DFT results

HSE06 predicts that MgHg2S3 in No. 44 has a calculated E_gap of 1.54 eV.
r²SCAN gives Sc12Co2Ru2IrSn in Immm (remark: the magnetic order is undecided) a net magnetic moment μ of 0.01 μB/atom.
r²SCAN gives LiScHf4Zr15O39 in No. 1 an energy above the convex hull of competing phases of 38 meV per atom.
r²SCAN predicts that a (015)-oriented Ac3Cu4Si4 surface in No. 71 has a work function of 3.63 eV.
HSE06+D3 predicts that Y2Se3 in No. 70 has a calculated E_gap of 1.90 eV.
r²SCAN gives a neutral Mg vacancy in MgSi7P2 in I-4m2 (Mg-rich) a formation enthalpy of 2.84 eV.
r²SCAN predicts that a (103)-oriented Co2Rh surface in No. 139 has a work function of 4.83 eV.
r²SCAN gives LuAu3Sc2O6 in No. 193 (remark: with spin-orbit coupling) an energy above the convex hull of competing phases of 49 meV per atom.
r²SCAN predicts that a (100)-oriented Ta4PtZn2 surface in No. 65 has a work function of 4.74 eV.
r2SCANh predicts that NaZn5V5O17(SO4) in No. 1 has a mean atomic volume of 12.7 A^3/atom.
the study of adsorption in HSE06 (starting from r2SCAN+rVV10's structures) predicts that the (100) surface of RaPo in Fm-3m has a ΔE_S* (HSE06) of 0.45 eV.
r2SCAN+rVV10 gives a (100)-oriented In5Bi3O surface in No. 140 a surface formation energy of 0.47 J m⁻².